First-principles data

According to DFT (r2SCAN), MoMnRh₂ (Pmma, #51) has a crystal density of 10.46 g/cm3, an energy above the convex hull of competing phases of 17 meV atom⁻¹, a cohesive energy per atom of 5.22 eV/atom and a DOS(EF) of 0.63 per eV per atom.
According to r2SCAN+rVV10, BiPoBr (P3̄m1, #164) has an atomic volume of 36.3 A^3/atom.
At the phonons at Γ and the response to a field (r2SCAN) level, LiRhS₂ (R3̄m, #166) (temperature: 300, bands: hse06, carriers: holes, doping: 19) shows a static dielectric constant used in AMSET of 28.9 and an effective polar optical phonon energy ħω_po of 35 meV.
At the r2SCAN+rVV10 level, SnSO₄ (Pnma, #62) (remark: without LO-TO splitting) shows a highest-frequency Γ mode without LO–TO splitting of 1240 cm^-1.
At the DFT (r2SCAN) level, KAu₃Te₂ (C2/m, #12) shows a crystal density of 9.02 g/cm3, a cohesive energy per atom of 2.94 eV/atom and a DOS(EF) of 0.063 per eV per atom.
At the DFT (r2SCAN) level, LiPdH (Pmm2) shows an atomic volume of 9.9 A^3/atom.
According to hybrid DFT (HSE06), K2ZnSiSe4 (I-4) has a calculated minimum direct band gap of 3.30 eV.
According to hybrid DFT (HSE06), BaAu₂GeSe₄ (I222, #23) has a calculated minimum direct band gap of 1.04 eV.
At the r2SCAN+rVV10 level, LaRh2Ga2 (P4/nmm) shows a net magnetic moment μ of 0.00 Bohr magnetons per atom.
At the r2SCAN+rVV10 level, Li2BaBi2 (I4/mmm) shows a calculated E_gap of 0.00 eV.
At the r2SCAN+rVV10 with independent particles and r2SCAN+rVV10's gap level, Na₅AuSb₂ (R3̄m, #166) shows an IPA optical dielectric constant of 9.28 and a polarization anisotropy of the absorption onset of 0.06 eV.
At the at 1064 nm, r2SCAN carried to HSE06's gap by Miller's rule level, Pb2(CO3)F2 (C2) (wavelength: 1064) shows a d_eff (1064 nm, best phase-matching direction) of 4.76 pm/V, a phase-matched second-harmonic figure of merit d_eff²/n³ at a fundamental wavelength of 1064 nm of 3.29 pm²/V², a powder SHG coefficient at 1064 nm of 3.92 pm/V and a d_max at 1064 nm for E(2ω) ∥ E(ω) of 7.84 pm/V.
According to DFT (r2SCAN), Cu₃Si₅P₈ (Pmm2, #25) has an atomic volume of 17.8 A^3/atom.
According to the Wannier-Mott model (on r2SCAN's masses and permittivity), defect chalcopyrite HgAl₂S₄ has an exciton binding energy in the hydrogenic Wannier model of 0.095 eV and an exciton Bohr radius (Wannier-Mott model) of 14.3 angstrom.
According to hybrid DFT (HSE06), Pb(OH)₂ (C2/c, #15) has a calculated E_gap of 3.83 eV.
At the DFT-PBEsol level, Ga₂SnO₄ (Ama2, #40) shows an atomic volume of 14.8 A^3/atom.